Compound; Symmetry; Case; Theory; Remark; Result
gaseous MnCp(CO)(CNMe); -; name: carbonyl(cyclopentadienyl)(methyl isocyanide)manganese; G0W0@ωB97X-D3(BJ)//ωB97X-D3(BJ); "not checked against measurements; a ground state's spin is unsure"; "binding energy of occupied level 13, counted from the highest, with levels of like energy grouped 13.5 eV; binding energy of occupied level 14, counted from the highest, with levels of like energy grouped 14.1 eV; binding energy of occupied level 15, counted from the highest, with levels of like energy grouped 14.5 eV; binding energy of occupied level 16, counted from the highest, with levels of like energy grouped 16.7 eV; binding energy of occupied level 17, counted from the highest, with levels of like energy grouped 17.2 eV; binding energy of occupied level 18, counted from the highest, with levels of like energy grouped 17.3 eV"
the reaction Ru(dmpd)2* → Ru(CH3C(CH2)CHC(CH2)CH2)(dmpd)* + H* on Ru(10-15) precovered with 1.2 dmpd per nm²; -; 1.69 nm² cell, dmpd: 2,4-dimethylpentadienyl; rev-vdW-DF2; "this method missed its lab check on clean surfaces' barriers; an adsorbed state may be short-lived"; activation energy from the adsorbed reactant 0.29 eV
tetragonal O3SrTi; I4/mcm; Pd-for-Ti substitution (PdTi), charge -2, spin 1, about Ci symmetry, nucleus: Ti with 6 O at 1.80 to 2.02 Å, 3.89 Å from the atom with the most spin, mean of 2 alike; HSE06 hybrid DFT; "not checked against measurements; some of the distortion may be the host's own"; "⁴⁷Ti quadrupolar coupling constant -28.1 MHz; electric field gradient asymmetry parameter 0.31"
second intermediate in the aqueous cleavage of the Si-H bond of Si(SiH3)F2-H (a cluster model of silicon) by OH⁻ with N(CH3)4⁺; -; "3 further explicit waters, etchant at 1 mol/L, its parts already together, associative path; at this point: with the bond broken and a new group on the center"; ωB97M-V/SMD//B3LYP-D4; -; "IAO charge on the central Si atom 1.64 e; leaving-hydrogen IAO charge -0.63 e; Wiberg bond order of the new Si–O bond 0.86"
Ge4S3Se; P-1; Ir-for-Ge substitution (IrGe), an ordered alloy, on the 2i site with 2 S + 1 Se neighbours at a mean 2.48 Å, with the pure elements as reservoirs; rev-vdW-DF2 with HSE06 band edges; not checked against measurements; "defect formation energy with E_F halfway between the VBM and CBM 1.31 eV; defect charge state q (E_F at midgap) -1 e"
SiO2-covered 4H-SiC(11-20); -; "C atom (bonded to 3 Si at 1.78 to 1.79 Å; 2.1 Å from the defect's centre; 3.5 Å into the 4H-SiC from the interface) at a Si vacancy (charge -3; spin moment 1 μB; 5.3 Å into the 4H-SiC from the interface) in a stack"; r2SCAN ΔSCF on HSE06 geometries; "atoms' shifts narrowly missed their lab check; one small model of the interface; the mean of any spin-split line"; C 1s CLS vs. the same atom with the defect absent -3.10 eV
a single Nb adatom at a B step (with a triangular microfacet) of Cu(111); -; -; DFT (PBEsol); "the same calculation in r2SCAN+rVV10 missed its lab check on barriers; the adatom is metastable, as it's lower once it enters or rearranges the surface; functionals disagree on its spin"; "terrace migration energy for hopping, upper terrace 0.042 eV; hopping activation energy along the base of the step 0.266 eV; E_hop for descent over the step (from the upper edge) 0.991 eV; Ehrlich-Schwoebel (ES) barrier, hopping mechanism, as descent saddle minus terrace saddle 0.949 eV; activation energy for step descent via the exchange mechanism, starting at the upper edge 0.030 eV; ES barrier for descent by exchange, E_saddle(step) − E_saddle(terrace) -0.012 eV"
wurtzite AlN; P6_3mc; complex of a Ti-for-Al substitution and a Zn-for-Al substitution (TiAl–ZnAl), charge +1, spin 1/2, about Cs symmetry, nucleus: Al with 4 N at 1.87 to 1.91 Å, 1.91 Å from the atom with the most spin; PBEsol on HSE06 geometries; -; "²⁷Al quadrupolar coupling constant 3.98 MHz; N↑ − N↓ in the atom's Voronoi cell 0.002 electrons"
c-BN; -; Ni-for-B substitution (NiB), charge -1, spin 1, about Cs symmetry, nucleus: B with 4 N at 1.51 to 1.59 Å, 2.59 Å from the atom with the most spin, mean of 2 alike; PBEsol on HSE06 geometries; -; "isotropic hyperfine parameter a for ¹¹B -1.54 MHz; dipolar hyperfine coupling T of ¹¹B (A∥ = a_iso + 2T) 1.07 MHz; ¹¹B quadrupolar coupling constant C_Q -0.52 MHz; N↑ − N↓ in the atom's Voronoi cell 0.006 electrons"
amorphous oxide with a metal composition of In:Ga:Zn = 1:1:2; -; "Zn atom (neighbours O at 1.90 and 1.95 Å; nearest metal Ga at 2.82 Å; 1.78 Å from the defect) at an O vacancy with one H 3.4 Å away (charge 0; as H on metal; the missing O was bonded to 1 Ga and 3 Zn; the metals nearest to the vacant site are Zn at 1.8 Å, Ga at 1.8 Å, Zn at 2.9 Å, Zn at 3.4 Å and Zn at 3.4 Å)"; LAK on r2SCAN geometries; "not checked against measurements; a learned potential made the glass; the isotropic part lacks core polarization; this form is never the stable one in HSE06"; "⁶⁷Zn Fermi contact coupling constant 255 MHz; ⁶⁷Zn HFC tensor principal value of least magnitude 241 MHz; intermediate-magnitude principal component of the zinc-67 hyperfine interaction 248 MHz; largest-magnitude principal value of the ⁶⁷Zn hyperfine tensor 274 MHz"
orthorhombic Hf0.5Zr0.5O2(100)/amorphous SiO2 stack; -; "Zr atom (bonded to 6 O at 1.99 to 2.26 Å; 2.1 Å from the defect's centre; 4.1 Å into the orthorhombic Hf0.5Zr0.5O2 from the interface) at an O vacancy (charge 0; 5.9 Å into the orthorhombic Hf0.5Zr0.5O2 from the interface) in a stack"; PBEsol ΔSCF on HSE06 geometries; "atoms' shifts narrowly missed their lab check; one small model of the interface; the alloy is an ordered stand-in"; "Zr 3d CLS vs. the same atom with the defect absent -0.75 eV; initial-state contribution to the Zr 3d core-level shift relative to the same atom without the defect -0.25 eV; final-state term of ΔE_B(Zr 3d) relative to the same atom in the defect-free model -0.50 eV"
H at an interstitial site in amorphous In-Si-Zn oxide (In:Si:Zn = 3:1:2 at. ratio); -; mean over samples; HISS + transition-state theory with r2SCAN prefactors; "a learned potential made the glass; the activation energy is too high, to judge by measurements on In-Ga-Zn oxides"; "log D (base 10, D in cm²/s) at 100 °C with E_F pinned at the CBM and trapping in the -1 charge state -18.4; log D (base 10, D in cm²/s) at 200 °C with E_F pinned at the CBM and trapping in the -1 charge state -14.8; log D (base 10, D in cm²/s) at 300 °C with E_F pinned at the CBM and trapping in the -1 charge state -12.4; log D (base 10, D in cm²/s) at 400 °C with E_F pinned at the CBM and trapping in the -1 charge state -10.8"
β-PbF2 (111) facet; -; reaction Pb(PMe3)* + PMe3(g) → Pb(PMe3)2* at a top Pb atom (originally bonded to 7 F), 1.35 nm² cell; HSE06-D3(BJ)//r2SCAN+rVV10; "not checked against measurements; a state may be metastable; crowded by its periodic images"; reaction energy of the ligand uptake step 0.59 eV
amorphous ternary oxide containing indium and zinc in a mole ratio of 1 to 5; -; "O atom (of a hydroxyl; neighbours Zn at 2.04 Å (which has 4 O), Zn at 2.06 Å (4 O), Zn at 2.09 Å (4 O); H at 0.977 Å; 0.98 Å from the defect) at interstitial H (charge -1; as a hydroxyl; nearest metals Zn at 2.4 Å, Zn at 2.4 Å, Zn at 2.5 Å, Zn at 2.6 Å and Zn at 2.6 Å)"; r2SCAN meta-GGA; "such values missed their lab check; a learned potential made the glass; it may ionize in a larger cell; metals trap two of the electrons, and in HSE06 such forms are almost never as stable as charge +1; includes a lasting rearrangement of the glass"; "oxygen-17 quadrupolar coupling C_Q -6.00 MHz; quadrupolar asymmetry parameter η_Q 0.43"
diamond-cubic Ge; Fd-3m; H in an interstitial position (H_i), at the measured lattice, charge 0, spin 1/2, about D3d symmetry, nucleus: Ge with 1 H at 1.68 Å and 3 Ge at 2.41 to 2.42 Å, with the most spin, mean of 2 alike; HSE06 hybrid DFT; "this charge is never the stable one; probably depends on the cell's size; the isotropic part lacks core polarization"; "a_iso(⁷³Ge) -66.2 MHz; ⁷³Ge dipolar hyperfine constant T (A∥ = a_iso + 2T) -10.5 MHz"
MoSi2; I4/mmm; Bi-for-Si substitution (BiSi); PBEsol on r2SCAN geometries; "not checked against measurements; may not be converged with the cell's size"; defect formation energy of dissolved Bi, chemical potentials fixed by bulk Bi and bulk Si 3.92 eV
F-terminated Si0.5Ge0.5(100)-(2×1) surface with one F per dimer atom; -; "etch step (*Si)SiF3 + F(g) → *Si• + SiF4(g) (F• breaking the last Si-Si back bond; once the site has reacted with 2 F2), at a site where one Si atom starts bonded to F at 1.56, F at 1.58, F at 1.59, Si at 2.34 Å, 1.22 nm² cell"; rev-vdW-DF2//r2SCAN+rVV10; "not checked against measurements; its electronic state is in doubt; one random arrangement of the alloy"; "energy of the adsorbed product state with respect to the separated reactants -4.84 eV; desorption energy of the product molecule 0.38 eV"
gas-phase dissociation YPhCl2 → YCl2 + Ph; -; -; ωB97M-V//ωB97X-D3(BJ); not checked against measurements; dissociation energy at 0 K 3.51 eV
unsupported ultrathin film of rutile-phase TiO2 (P42/mnm) consisting of 10 cation planes parallel to (001); -; 2×2 cell, with 2 × (3 O replaced by 2 N) on each face per 84 Å² cell; r2SCAN+rVV10; not checked against measurements; "mean cation–anion bond length in cation layer 7 (numbered from the higher-vacuum-level side) 1.937 Å; mean cation–anion bond length in cation layer 8 (numbered from the higher-vacuum-level side) 1.947 Å; mean cation–anion bond length in cation layer 9 (numbered from the higher-vacuum-level side) 1.916 Å; mean cation–anion bond length in cation layer 10 (numbered from the higher-vacuum-level side) 1.868 Å"
CTa2; P-3m1; migration of the N interstitial, in the fastest direction, within the (001) plane, under 1 bar of N2, as if the solution stayed dilute and no compound formed; r2SCAN + harmonic transition-state theory; "not checked against measurements; one saddle of the network is mostly a move of host atoms, with an assumed prefactor; beyond the dilute limit, so only a formal value"; "log₁₀[Φ/(atoms m⁻¹ s⁻¹)] at 100 °C -0.7; log₁₀[Φ/(atoms m⁻¹ s⁻¹)] at 400 °C 7.5; log₁₀[Φ/(atoms m⁻¹ s⁻¹)] at 800 °C 11.4"
amorphous In-Zn oxide (In:Zn = 2:1); -; "O atom (bonded to 3 In; 3.56 Å from the defect) at interstitial H (charge -1; as H on metal; nearest metals Zn at 1.7 Å, In at 2.0 Å, Zn at 2.5 Å, In at 3.1 Å and In at 3.3 Å)"; r2SCAN meta-GGA; "such values missed their lab check; a learned potential made the glass; usually not the lowest form at this charge; includes a lasting rearrangement of the glass"; "oxygen-17 quadrupolar coupling C_Q 4.73 MHz; quadrupolar asymmetry parameter η_Q 0.64"
polar orthorhombic (Pca21) ZrO2 with Sn on 6.25% of the cation sites; -; (111) film at 0% biaxial strain, one quasi-random Zr30Sn2O64 cell; DFT (PBEsol); not checked against measurements; calculated E_gap (counting any defect levels) 3.56 eV
the aqueous cleavage of the Si-O bond of SiF3-OSiH3 (a cluster model of SiO2) by F⁻; -; 4 further explicit waters, etchant at 1 mol/L, an alternative to the lowest path found, associative path; LC-ωPBE-D3(BJ)/SMD//B3LYP-D4; "this method missed its lab check; rough, as a constrained structure stands in for a saddle"; ΔG‡ at 25 °C (maximum rise in G from the reactants or any prior minimum) 34.9 kJ mol⁻¹
bare MgO(100); -; ordered monolayer of the alcohol C10H5F17O (R-OH → RO* + H*, R = 1H,1H,2H,2H-perfluorodecyl, H* on a surface anion), 3.25 molecules per nm², 2 per cell; BEEF-vdW on rev-vdW-DF2 geometries; "not checked against measurements; protons moved, so the layer isn't quite the equation's product"; energy of reaction per attached molecule starting from the unfunctionalised substrate and the gas (negative if downhill) -1.48 eV